## bare Mo(110), reaction RuO4 → Ru* + O* + O* + O* + O*, 1.12 nm² cell
rev-vdW-DF2//r2SCAN+rVV10 results
remark: not checked against measurements
energy of the adsorbed products relative to the separated reactants, with surface annealing: -12.92 eV

## the reaction CF2C(O)CHC(CF3)O* → CF3CCHC(CF2)O* + O* on Al-terminated θ-CuAl2(001)
optB88-vdW//rev-vdW-DF2 results
remark: not checked against measurements
reaction energy for separately adsorbed reactants and products: -1.54 eV

## Mo(NH)Br3_ads + H_ads → Mo(NH)Br2_ads + HBr_ads on Mo2N(001) (β phase, Mo/N-terminated)
RPBE//rev-vdW-DF2 results
remark: this method puts whole depositions too far uphill; the program warned about an electronic state
reaction energy for separately adsorbed reactants and products: 2.08 eV

## SiI2OCH(CH3)2* dissociation to CH3CH(CH3)O* and SiI2* on the silicon-terminated (021) surface of C49-phase TiSi2 (a < c < b setting)
optB88-vdW//rev-vdW-DF2 results
remark: not checked against measurements; an adsorbate has partly split
reaction energy for separately adsorbed reactants and products: -0.46 eV

## methylated amorphous SiO2 (a model of SiOCH), with 2.8 Si-CH3 and 1.4 OH per nm², reaction OH* + BuNH2 → C4H10N* + H2O (BuNH2 = butylamine), 1.45 nm² cell
r2SCAN+rVV10 results
remark: not checked against measurements; one patch of a glass that a learned potential made; the slab may have a lower form
reaction energy to the adsorbed products, relative to the separated reactants: -0.22 eV
reaction energy including product desorption, relative to the separated reactants: 0.20 eV
energy required to desorb the gaseous product: 0.42 eV

## AlFI2* → AlI2* + F* on the Al-terminated Al3Ti(110) surface
rev-vdW-DF2 results
remark: this method puts whole depositions too far uphill
reaction energy for separately adsorbed reactants and products: 0.35 eV

## amorphous Al2O3 with 7.2 OH per nm², reaction Mo(CO)6 → Mo(CO)5* + CO at a full inhibitor layer of iodoethane (bound by EtI + H* → C2H5* + HI; 4.5 per nm²), 1.11 nm² cell
ωB97M-V//r2SCAN+rVV10 results
remark: not checked against measurements; one patch of a glass that a learned potential made; the slab has a lower form
reaction energy to the adsorbed products, relative to the separated reactants: 1.12 eV
reaction energy including product desorption, relative to the separated reactants: 1.14 eV

## CH3CCH* → CH3CC* + H* on the Si-terminated NbSi2(10-12) surface
RPBE//rev-vdW-DF2 results
remark: not checked against measurements
reaction energy for separately adsorbed reactants and products: 0.04 eV

## reaction Ni(EtCp)2* → Ni(EtCp)* + (EtCp)* on Al/Ni-terminated NiAl(110)
r2SCAN+rVV10//rev-vdW-DF2 results
remark: this method puts whole depositions too far uphill
reaction energy for separately adsorbed reactants and products: -1.71 eV

## the reaction AlHCl2* → AlHCl* + Cl* on Rh(111)
RPBE//rev-vdW-DF2 results
remark: this method puts whole depositions too far uphill; a bond is so stretched that an adsorbate may be little more than its pieces
reaction energy for separately adsorbed reactants and products: -0.04 eV

## the reaction RuCl* + H* → Ru* + HCl* on Al-terminated RuAl(100)
rev-vdW-DF2 results
remark: this method puts whole depositions too far uphill
reaction energy for separately adsorbed reactants and products: 1.89 eV

## reaction RuO(dmbd)* → RuO* + dmbd* on Ru(0001), dmbd: 2,3-dimethylbutadiene
RPBE//rev-vdW-DF2 results
remark: this method puts whole depositions too far uphill
reaction energy for separately adsorbed reactants and products: 0.05 eV